an O vacancy near the interface of monoclinic HfO2(001) on amorphous SiO2, 3.4 Å into the monoclinic HfO2 from interface 1, at a site bonded to 3 Hf by HSE06 (remark: one site in one model; a metastable level; this method missed its lab check) → thermodynamic transition level ε(0/-1) referenced to the valence band maximum of monoclinic HfO$_2$ 5.44 eV, (0/-1) CTL below the CBM of m-HfO$_2$ 0.24 eV, 0/-1 CTL referenced to the VBM of amorphous SiO$_2$ 6.00 eV, separation between the amorphous SiO$_2$ conduction-band edge and the 0/-1 trap level, E$_C$ − E$_t$ 1.48 eV, thermodynamic transition level ε(-1/-2) referenced to the valence band maximum of monoclinic HfO$_2$ 5.18 eV, (-1/-2) CTL below the CBM of m-HfO$_2$ 0.50 eV